Mn₂Co₃Al(100) surface (space group Cmmm, No. 65), 7.9-Å-thick slab by GGA-PBEsol => surface formation energy 2.77 J/m2
La₂AuP₂O(110) surface (space group C2/m, No. 12), 4.0-Å-thick slab by r2SCAN+D3(BJ) => surface formation energy 1.08 J/m2
CaYPt2 (space group Amm2), (010) surface, 9.6 Å film by PET-OMAD-S (machine-learned potential) => surface formation energy 1.21 J/m2
Co₃PtNi₃(0001) surface (space group P6₃/m, No. 176), 8.2-Å-thick slab by HSEsol (remark: doubtful: it includes the strain energy of another functional's geometry) => surface formation energy 1.64 J/m2